Computed values

an O vacancy near the interface of HfO2/SiO2 on Si(001), 2.2 Å into the amorphous SiO2 from interface 1, the upper (001) face of Si against SiO2, at a site bonded to 2 Si, Fermi level at the VBM of Si, against O2 molecules / HSE06 (remark: one site in one model; not checked against measurements) / formation energy of the 0 charge state: 5.46 eV
chlorine substituting for oxygen in amorphous indium gallium zinc oxide (In:Ga:Zn = 1:1:2), O site with d(O–Ga) = 1.88 Å and d(O–Zn) = 2.02, 2.07, 2.08 Å in the defect-free cell, ε_F at CBM, μ = ½E(Cl2) and ½E(O2) / r2SCAN (remark: a learned potential made the glass; not checked against measurements; one site in one model; may include the glass's own relaxation) / energy required to form the defect in charge state +1: 1.45 eV
peroxide defect formed by hole self-trapping (charge state +2) in amorphous In-Ga-Zn-O (In:Ga:Zn = 2:1:2), on atoms within a few Å of an O site at the top of the valence band, originally bonded to In at 2.06 Å, In at 2.08 Å, Zn at 2.09 Å, Zn at 2.20 Å, Fermi level at the conduction band minimum, against the perfect film / HSE06 (remark: a learned potential made the glass; not checked against measurements, and a related check on crystals missed; one site in one model) / energy required to form the defect in charge state +2: 3.27 eV
SiH2OC(CH3)(CHC(CH3)(O)) adsorbed on Sc/Si-terminated ScSi(010) (axes c < a < b) / RPBE//rev-vdW-DF2 (remark: the same calculation in rev-vdW-DF2 missed its lab check; the program warned about an electronic state) / formation energy with CH4(g), H2O(g), SiH4(g) and H2(g) as reference species: 4.59 eV
BHN(C(CH3)(NCH3))(CH3)/Ru(0001) / optB88-vdW//rev-vdW-DF2 (remark: the same calculation in rev-vdW-DF2 missed its lab check) / formation energy with BH3(g), NH3(g), CH4(g) and H2(g) as reference species: 0.28 eV
CH3C(CH)O on Ir(111) / r2SCAN+rVV10//rev-vdW-DF2 (remark: the same calculation in rev-vdW-DF2 missed its lab check) / formation energy relative to CH4(g), H2O(g) and H2(g): 2.37 eV
Pt(CH3)Cp adsorbed on Si-terminated PtSi(011) (axes b < a < c) / RPBE//rev-vdW-DF2 (remark: the same calculation in rev-vdW-DF2 missed its lab check; the surface itself rearranges) / energy of formation from Pt(s), CH4(g) and H2(g): 7.35 eV
interstitial H near the interface between nitrided SiO2 and the polar faces of 4H-SiC, 4.9 Å into the 4H-SiC from interface 1, the Si face, (0001), of 4H-SiC against nitrided SiO2, bonded to 1 C + 1 Si at charge +1, bonded to 2 Si at charge -1, Fermi level at the VBM of 4H-SiC, against H2 molecules / HSE06 (remark: one site in one model; not checked against measurements) / formation energy of the +1 charge state: 0.20 eV / formation energy of the 0 charge state: 2.97 eV
interstitial molecular O2 in amorphous In-Ga-Zn-O with In:Ga:Zn of 1:3:6, next to a void, where at charge 0 it settles as triplet-state O2, both O atoms lacking metal bonds, Fermi level at the bottom of the conduction band, O2 gas as the reference state / r2SCAN (remark: a learned potential made the glass; not checked against measurements, and a related check on crystals missed; without dispersion; one site in one model) / energy required to form the defect in charge state 0: 0.20 eV / energy required to form the defect in charge state -1: 0.00 eV / energy required to form the defect in charge state -2: -0.41 eV
F_i in a-In-Ga-O (In:Ga = 1:5), site where it relaxes to a fluoride ion in the -1 charge state, F coordinated to Ga (1.96 Å) and In (2.23 Å), Fermi level at the CBM, relative to ½F2 / HSE06 (relaxed in HSE06) (remark: a learned potential made the glass; not checked against measurements; one site in one model) / energy required to form the defect in charge state -1: -3.27 eV
SiBrN(CH3)2 adsorbed on Si-terminated tetragonal MoSi2(112) / rev-vdW-DF2 (remark: this method missed its lab check) / formation energy with respect to gaseous CH4, NH3, SiH4, HBr and H2: -0.59 eV
O-site F in amorphous In-Ga mixed oxide ([In]:[Ga] = 2:1), in place of an O atom that was bonded to Ga at 1.87 and 1.92 Å and In at 2.24 Å, Fermi level at the bottom of the conduction band, with 1/2 F2 and 1/2 O2 as references / DD-PBE0 (remark: a learned potential made the glass; not checked against measurements; one site in one model; may include the glass's own relaxation; includes a lasting rearrangement of the glass) / energy required to form the defect in charge state -1: -0.30 eV
V_O in amorphous In-Ga-Zn-O (In:Ga:Zn = 1:2:1 at. ratio), site-averaged, Fermi level at the conduction band minimum (n-type limit), ½O2 reference / HISS (remark: a learned potential made the glass; not checked against measurements) / energy required to form the defect in charge state +2: 5.01 eV / energy required to form the defect in charge state 0: 4.01 eV
CHCHC on Al-terminated θ-CuAl2(001) / optB88-vdW//rev-vdW-DF2 (remark: the same calculation in rev-vdW-DF2 missed its lab check) / reaction energy of formation from gaseous CH4 and gaseous H2: 3.50 eV
adsorbed Rh atom on B-covered Rh(111) (B coverage 23.8 nm⁻²), periodic surface cell of 1.01 square nanometres / RPBE//rev-vdW-DF2 (remark: the same calculation in rev-vdW-DF2 missed its lab check on clean surfaces; the surface itself rearranges; the layer rearranges into a lower form than its reference; an adsorbed state may be short-lived; the layer has a lower arrangement that the search missed) / ΔE_f (reference: Rh(s)): -0.38 eV / adsorption energy relative to that on the clean surface (positive = destabilized): -1.74 eV
CCCCC(ads) on CoSi(100) with Co/Si termination / r2SCAN+rVV10//rev-vdW-DF2 (remark: the same calculation in rev-vdW-DF2 missed its lab check; the slab's lower magnetic state isn't used) / reaction energy of formation from gaseous CH4 and gaseous H2: 10.68 eV
CH3N adsorbed on W(110) / r2SCAN+rVV10//rev-vdW-DF2 (remark: the same calculation in rev-vdW-DF2 missed its lab check) / formation energy relative to CH4(g), NH3(g) and H2(g): -0.83 eV
N_O defect in melt-quenched amorphous InGaZnO4 (quench rate: 3 K/ps), host O site with Zn/Ga/In/In neighbours originally at 1.96/2.02/2.19/2.26 Å, E_F at CB minimum, w.r.t. ½N2 and ½O2 / HSE06 (relaxed in HSE06) (remark: a learned potential made the glass; not checked against measurements, and a related check on crystals missed; one site in one model) / energy required to form the defect in charge state +1: 5.60 eV / energy required to form the defect in charge state 0: 4.84 eV / energy required to form the defect in charge state -1: 3.66 eV
NHN adsorbed on (10-11)-oriented ε-TaN terminated by nitrogen atoms / r2SCAN+rVV10//rev-vdW-DF2 (remark: the same calculation in rev-vdW-DF2 missed its lab check) / reaction energy of formation from gaseous NH3 and gaseous H2: -0.75 eV
interstitial fluorine in amorphous indium gallium zinc oxide (In:Ga:Zn = 10:1:1), at a site where it rests at charge -1 as a fluoride ion, with F bonded to In at 2.20 Å, Ga at 2.22 Å, In at 2.25 Å, In at 2.47 Å, Fermi level at the conduction band minimum, against ½F2 / DD-PBE0 (remark: a learned potential made the glass; not checked against measurements; one site in one model; includes a lasting rearrangement of the glass) / energy required to form the defect in charge state -1: -2.75 eV
CH2C on Ni/Si-terminated NiSi(111) in the presence of preadsorbed silicon (13.0 × 10¹⁴ atoms/cm²), periodic surface cell of 1.16 square nanometres / RPBE//rev-vdW-DF2 (remark: the same calculation in rev-vdW-DF2 missed its lab check on clean surfaces) / reaction energy of formation from gaseous CH4 and gaseous H2: 2.88 eV / adsorption energy relative to that on the clean surface (positive = destabilized): 0.29 eV
NC(O)O on Cu(111) / optB88-vdW//rev-vdW-DF2 (remark: the same calculation in rev-vdW-DF2 missed its lab check) / formation energy with NH3(g), CH4(g), H2O(g) and H2(g) as reference species: 3.53 eV
MoBr2 adsorbed on Si-terminated Mo5Si3(110) / rev-vdW-DF2 (remark: this method missed its lab check) / energy of formation from Mo(s), HBr(g) and H2(g): -2.97 eV
interstitial F in amorphous In-Ga-Zn oxide (In:Ga:Zn = 2:1:1), at a site where it rests at charge -1 as a fluoride ion, with F bonded to In at 2.11 Å, In at 2.30 Å, Fermi level at the conduction band minimum, against ½F2 / HISS (remark: a learned potential made the glass; not checked against measurements; one site in one model; includes a lasting rearrangement of the glass) / energy required to form the defect in charge state -1: -3.63 eV
F_i in a-In-Ga-O (In:Ga = 1:1), site where it relaxes to a fluoride ion in the -1 charge state, F coordinated to Ga (1.82 Å) and In (2.42 Å), Fermi level at the CBM, relative to ½F2 / DD-PBE0 (remark: a learned potential made the glass; not checked against measurements; one site in one model; includes a lasting rearrangement of the glass) / energy required to form the defect in charge state -1: -3.47 eV
Al(CH3)2 adsorbed on Co(0001) / optB88-vdW//rev-vdW-DF2 (remark: the same calculation in rev-vdW-DF2 missed its lab check) / energy of formation from Al(s), CH4(g) and H2(g): -0.05 eV
interstitial O2 in amorphous In-Ga-O (In:Ga = 3:1), E_F at CBM, vs. O2(g), site bordering a void, molecular O2 with S = 1 for q = 0, one O without metal bonds, the other with O–In bond length 2.49 Å / DD-PBE0 (remark: a learned potential made the glass; not checked against measurements, and a related check on crystals missed; without dispersion; one site in one model) / energy required to form the defect in charge state 0: 1.18 eV / energy required to form the defect in charge state -1: 0.57 eV / energy required to form the defect in charge state -2: 0.33 eV
Mo(cyclo[CCHCHCHCH])Cp adsorbed on Mo(111) / optB88-vdW//rev-vdW-DF2 (remark: the same calculation in rev-vdW-DF2 missed its lab check) / energy of formation from Mo(s), CH4(g) and H2(g): 8.06 eV
CHCHCHCHCH(ads) on NiSi2(111) with Si termination / optB88-vdW//rev-vdW-DF2 (remark: the same calculation in rev-vdW-DF2 missed its lab check) / reaction energy of formation from gaseous CH4 and gaseous H2: 5.49 eV
O vacancy in the vicinity of the a-InGaZnO4/a-SiO2 interface, distance to interface 1 = 6.4 Å, in a-InGaZnO4, neighbors 1 × Ga, 1 × In, 1 × Zn, E_F − E_VBM(a-InGaZnO4) = 0, μ from the O2 molecule / HISS (remark: one site in one model; a nearby site is lower; a lower state of another sort isn't counted; a lower structure may be missing; not checked against measurements) / formation energy of the +2 charge state: -2.30 eV
atomic H adsorbed on Al/Sc-terminated Al3Sc(111) / rev-vdW-DF2 (remark: this method missed its lab check) / energy of formation from H2(g): -0.43 eV
Al(N(CH3)2)2(ads) on CoAl(110) terminated by a mixed Al/Co layer / r2SCAN+rVV10//rev-vdW-DF2 (remark: the same calculation in rev-vdW-DF2 missed its lab check; the slab's lower magnetic state isn't used) / ΔE_form (ref. Al(s), CH4(g), NH3(g), H2(g)): 1.58 eV